First-principles data

rev-vdW-DF2 predicts that TaCs2SCl5 (I4mm) (remark: doubtful) has an electron band mass of 1.67 mₑ.